DFT results

When La3In2Ga (P-3m1, trigonal) is calculated with r2SCAN+rVV10, the formation energy from the elements is -0.63 eV per atom.
We ran LDA on YHf2N3 (I4/mmm, tetragonal) (remark: doubtful: it includes the strain energy of another functional's geometry) and found that its formation energy from the elements is -2.10 eV per atom.
When CrMnSe4 (C2/m, monoclinic) is calculated with SevenNet-0 (machine-learned potential) (remark: doubtful: it includes the strain energy of another functional's geometry), the formation energy from the elements is -0.40 eV per atom.
When WTiSSe3 (C2/m, monoclinic) is calculated with rev-vdW-DF2, the formation energy from the elements is -0.81 eV per atom.
When Lu2S3 (Pnma, orthorhombic) is calculated with PET-OMAD-S+D3(BJ) (machine-learned potential), the formation energy from the elements is -2.02 eV per atom.
When BaSiSb2O8 (C2/m, monoclinic) is calculated with PBEsol, the formation energy from the elements is -1.94 eV per atom.
When HfFeAuSi2 (I-4m2, tetragonal) is calculated with r2SCAN-L, the formation energy from the elements is -0.17 eV per atom.
When ordered Zr1.5Ti1.5Pb (P-6m2, hexagonal) is calculated with HSE06 (remark: doubtful: it includes the strain energy of another functional's geometry), the formation energy from the elements is -0.09 eV per atom.
When Na2YScTe4 (P2/m, monoclinic) is calculated with PBEsol, the formation energy from the elements is -1.24 eV per atom.
When TiAuTl2 (P4/mmm) is calculated with r2SCAN, the formation energy from the elements is 0.06 eV per atom.
When Cu2GeTe3 (Cm, monoclinic) is calculated with PBEsol, the formation energy from the elements is -0.02 eV per atom. When Cu2GeTe3 (phase not stated) is measured, the formation enthalpy is -92 kJ/mol (298 K, EMF).
When Ir3Au (R-3m) is calculated with PBEsol, the formation energy from the elements is 0.16 eV per atom.
We ran r2SCAN on InAlBP3 (Imm2) and found that its formation energy from the elements is -0.23 eV per atom.
When Y2CoAuO6 (R-3) is calculated with RPA@r2SCAN, the formation energy from the elements is -2.05 eV per atom.
We ran r2SCAN+D3(BJ) on SbSe2 (P-3m1, trigonal) and found that its formation energy from the elements is -0.19 eV per atom.
When Ti4MoIr3 (I4/mmm) is calculated with PET-OMat-S (machine-learned potential), the formation energy from the elements is -0.80 eV per atom.
We ran PET-OMat-S (machine-learned potential) on MoSn3Se8 (P-3m1, trigonal) (remark: doubtful: it includes the strain energy of another functional's geometry) and found that its formation energy from the elements is -0.29 eV per atom.
When ordered Sc2S0.5Se0.5Te2 (Cm, monoclinic) is calculated with rVV10, the formation energy from the elements is -1.35 eV per atom.
We ran PET-OMAD-S (machine-learned potential) on Ta4MoS10 (R3m, rhombohedral) (remark: doubtful: it includes the strain energy of another functional's geometry) and found that its formation energy from the elements is -1.09 eV per atom.
We ran PBEsol on Rh2CoBi (I4/mmm, tetragonal) and found that its formation energy from the elements is 0.12 eV per atom.
When RbErS2 (P63/mmc, hexagonal) is calculated with PBEsol, the formation energy from the elements is -1.81 eV per atom.
When TiGa3 (Pm-3m, cubic) is calculated with RPA@PBEsol (remark: doubtful: it includes the strain energy of another functional's geometry), the formation energy from the elements is -0.32 eV per atom.
When SrLaRu2Ge2 (P4mm, tetragonal) is calculated with r2SCAN+SOC (remark: doubtful: it includes the strain energy of another functional's geometry), the formation energy from the elements is -0.63 eV per atom.
When Y4PtNi3 (I4/mmm, tetragonal) is calculated with PBEsol, the formation energy from the elements is -0.56 eV per atom.